r2SCAN+rVV10 predicts that a substitutional aluminum impurity at the zinc site (AlZn) in rhombohedral Cu4Zn3 (R-3) (16.7% Al) has a density of states within about 0.4 eV of the Fermi level of 0.241 states/eV per atom.
PBEsol predicts that tetragonal Mg4GaSn5 (P4/mmm) has an energy of formation of -0.1 eV/atom.
PBEsol gives a substitutional gallium impurity at the zinc site (GaZn) in tetragonal Sr5Mg4Zn (P4/mmm) (1 in 4) a density of states within about 0.4 eV of the Fermi level of 0.829 states/eV per atom.
HSE06 predicts that a (110)-oriented surface of tetragonal Ti4AuIn3 (P4/mmm) (8.3 Å film) has a density of states within about 0.2 eV of the Fermi level of 0.755 states/eV per atom.
r2SCAN predicts that Ga5P2As2Sb (C2) has a longitudinal speed of sound in a polycrystal of 5.257 km/s, a transverse speed of sound in a polycrystal of 3.115 km/s and an elastic Debye temperature of 362.4 K.
MACE-MPA-0 (machine-learned potential) predicts that a substitutional zirconium impurity at the molybdenum site (ZrMo) (site 1 of 2) in hexagonal MoN (P63/mmc) (1 in 36) has a substitution energy of -1.6 eV.
r2SCAN gives the (001) surface of CoPt2 (Cmcm) (7.6 Å film) a density of states within about 0.2 eV of the Fermi level of 0.894 states/eV per atom, a spin polarisation near the Fermi level of -35.63 % and a largest spin moment on one atom of 2.229 μB.
r2SCAN predicts that O substituting for N (next to 6 Ti) in Ti2V2AlN3 (P63/mmc) (5.56% O) has a lattice constant a of 2.939 Å, a lattice constant c of 22.82 Å, a mean distance from the doped site to its 6 nearest neighbours of 2.191 Å and a change in volume per atom of 0.179 %.